Computed values

| Formula | System | Functional | Remark | Result |
|---|---|---|---|---|
| AlCl₃* → AlCl₂* + Cl* on Rh(100) | - | r²SCAN+rVV10//rev-vdW-DF2 | this method puts whole depositions too far uphill | reaction energy (each species adsorbed separately) -0.52 eV |
| clean Ge(001)-(2×1) apart from the reaction site | reaction Si2H5* → SiH2* + SiH3* (decomposition of an adsorbed fragment; the group's SiH3 moves to a surface Ge atom that is bonded to its site, and its Si atom bonds to a surface Ge atom that is bonded to its site) at neighbouring atoms of two dimers in one row (Ge-Si2H5 and Ge-H), 2.56 nm² surface cell | RPBE//r²SCAN+rVV10 | not checked against measurements; a state with two lone dangling bonds may have a lower, spin-polarized form | reaction energy 0.25 eV |